A pair made of a N-on-O substitution and a Na-on-Mg substitution in MgO (C1 geometry, q = +3) was studied in PBEsol at r2SCAN's lattice, where its mean distance from N to 2 O neighbours (for the defect's N) equals 1.397 Å. A pair made of a Zr-on-Hf substitution and an interstitial N atom in monoclinic HfO₂ (C1 geometry, q = +1) was studied in r2SCAN meta-GGA, where its mean distance from N to 2 O neighbours (for the defect's N) equals 1.485 Å and its net spin moment equals 0 μB. A pair made of a Ge-on-Y substitution and a N-on-O substitution in cubic Y₂O₃ [Ia3̄] (C1 geometry, q = +4) was studied in r2SCAN meta-GGA, where its mean distance from N to 2 O neighbours (for the defect's N) equals 1.465 Å and its net spin moment equals 0 μB. Within HSE06 at r2SCAN's lattice, a N-on-O substitution in ordered Hf₀.₅Zr₀.₅O₂ [Pc] (C1-symmetry defect of charge +3 at a 3-fold coordinated oxygen site, polar orthorhombic structure with alternating (001) layers of hafnium and zirconium) (remark: the structure may be metastable in r2SCAN) is found to have a mean distance from N to 2 O neighbours (for the defect's N) of 1.427 Å.